Formula  Space group  System  Method  Remark  Result
reaction Cu(vtms)* → Cu* + vtms* on Al/Cu-terminated θ-CuAl2(101)  -  vtms: vinyltrimethylsilane, SiC5H12  r2SCAN+rVV10//rev-vdW-DF2  the same calculation in rev-vdW-DF2 missed its lab check; the saddle has no imaginary mode on a rigid slab  reaction barrier measured from the adsorbed reactant 0.54 eV
one Cr atom on free-standing monolayer 1H-MoS2 with two S vacancies, one in each face and as close as they can be, at 2% biaxial tension  -  -  RPBE on r2SCAN+rVV10 geometries  the same calculation in r2SCAN+rVV10 missed its lab check; the top is a crossing of two electronic states  E_TS − E_free atom for penetration through the sheet -0.26 eV; relative energy of the pass-through transition state (zero: adatom on pristine sheet) 0.59 eV
the reaction CCHCH2CHC* → CCHCHCHC* + H* on Pt(111)  -  -  harmonic transition-state theory on rev-vdW-DF2  this method missed its lab check on barriers  log10 of the rate constant of the forward reaction in s⁻¹ at 200 °C 2.5; log10 of the rate constant of the forward reaction in s⁻¹ at 300 °C 4.4; log10 of the rate constant of the forward reaction in s⁻¹ at 400 °C 5.7; common logarithm of the rate constant of the back reaction in s⁻¹ per site, at 300 °C and unit coverages 3.0
cubic Mo  Im3̄m  substitutional-interstitial Cl-O pair (Cl on the Mo site), supercell with 108 lattice sites  r2SCAN meta-GGA  -  distance between the chlorine and oxygen atoms in the most energetically favorable arrangement found 2.36 Å
one P atom on free-standing monolayer 1H-WS2 with one S vacancy in the upper face  -  where it lands from below  HSE06-D3(BJ) on r2SCAN+rVV10 geometries  -  total magnetic moment μ_tot (spin contribution) 1 μ_B; theoretical band gap at Γ for a periodic sheet of 80 atoms 0.99 eV
product complex of the gas-phase protolysis ScCp3 + CH3OH → Sc(CH3O)Cp2 + CpH  -  multiplicity = 1  PW6B95-D3(BJ)//ωB97X-D3(BJ)  not checked against measurements  H − H(separated reactants) at 298 K -72.0 kJ mol⁻¹
indium gallium oxide (amorphous, 1 In per 2 Ga)  -  O atom (neighbours Ga at 1.85 Å (which has 4 O), In at 2.09 Å (6 O), In at 2.14 Å (5 O)), defect-free, melt-quenched sample 1, broadened by 1 eV, energy scale aligned to the experimental peak of ZnO  r2SCAN with a full core hole  such values missed their lab check; a learned potential made the glass  O K-edge XANES onset energy at σ = 0.25 Mb 532.17 eV; intensity-weighted mean energy of the O K-edge absorption (528–548 eV) 538.42 eV; E_peak (O K-edge XAS, peak 1 of 3) 533.5 eV; energy of the 2nd of 3 peaks in the O K-edge XANES 537.0 eV; hν at O K-edge XAS peak 3 of 3 545.6 eV
amorphous In-Ga-Zn oxide (In:Ga:Zn = 1:4:1)  -  O atom (bonded to 1 In and 3 Ga; to 1 In and 2 Ga without the defect; 2.36 Å from the defect) at an O vacancy (charge +2; the missing O was bonded to 3 In and 1 Ga; nearest metals In at 2.4 Å, In at 2.5 Å, In at 2.5 Å, Ga at 2.5 Å and Ga at 3.2 Å)  HSE06 on r2SCAN geometries  such values missed their lab check; a learned potential made the glass; includes a lasting rearrangement of the glass  oxygen-17 quadrupolar coupling C_Q 2.32 MHz
Ga replacing Hf near the interface of an amorphous HfO₂ layer on amorphous InGaZnO₄  -  distance to interface 2 = 1.7 Å, in a-HfO₂, O coordination number 6  HISS  one site in one model; involves a charge at which the stack's own anions bond to each other; the same calculation in HSE06 missed its lab check  effective correlation energy U (negative for negative-U behavior), charge state 0 -0.78 eV
a CuInP2S6-type monolayer of AgLaP2S6  -  in a form with no polar shift, on the polar form's lattice  DFT (PBEsol)  not checked against measurements  total energy referenced to the polar configuration 190.22 meV per 10-atom cell
fluorinated monoclinic HfO2(-111), with 18.3 F per nm²  -  reaction Hf* + 4 F* + 4 NH3(g) → Hf vacancy + Hf(NH2)4(g) + 4 HF(g) at a top Hf atom (originally bonded to 6 F; already out on the surface, 6.3 Å from its lattice site), in a rebuilt form of the surface, 1.31 nm² cell  ωB97M-V//r2SCAN+rVV10  r2SCAN+rVV10 missed its lab check on which materials etch; the surface has many rebuilt forms, and lower ones may exist; the surface is metastable, as it has a lower form  overall reaction energy, normalized per atom removed 7.42 eV
antipolar Pbca phase of Hf₀.₅Zr₀.₅O₂  -  epitaxially strained to the (011) plane of the polar phase at +1% biaxial strain, in its own lowest-energy orientation, single Hf₁₆Zr₁₆O₆₄ SQS  DFT (PBEsol)  not checked against measurements  ΔE relative to the polar Pca2_1 film -9.6 meV per formula unit
hydroxylated anatase TiO₂(001) surface (4.7 terminal OH/nm²)  -  C atom (in C2H8N, which has no bond to the surface; bonded to 3 H and N; one of 2 alike) of reacted HNMe2 (turned into C2H8N (with H from the slab, with no bond to the surface)), adsorbed at a surface density of 0.78 × 10¹⁴ per cm²  r2SCAN ΔSCF on r2SCAN+rVV10 geometries  the real surface's full reconstruction is left out; other products may be lower  C 1s core-level binding energy (CLBE, from the surface's pre-adsorption vacuum level, aligned to one measured peak) 292.46 eV
InAl3P4  P-43m  interstitial Co, an ordered alloy  r2SCAN meta-GGA  a lower state may be missing  local magnetic moment on the Co atom in charge state 0, within its PAW sphere 1.03 μ_B
HI(ads) → H(ads) + I(ads) on Al/Ir-terminated IrAl(110) with a preadsorbed I coverage of 4.9 nm⁻²  -  surface cell area 1.02 nm²  rev-vdW-DF2  not checked against measurements  reaction energy with each species adsorbed separately -1.00 eV
InGaZnO4  P2/m  Si on Ga's site next to a vacancy of Ga, with its cations ordered, net spin 1 μB at charge +1 and 0 μB at charge 0  HISS  one charge is never the lowest (negative U); such values missed their lab check  vertical emission energy for radiative electron capture at charge state +1 0.19 eV; vertical photoionization energy for electron emission from charge state 0 3.46 eV; vertical transition energy for radiative hole capture, initial charge state 0 0.58 eV; E_abs for hole photoemission to the valence band from q = +1 (vertical) 3.86 eV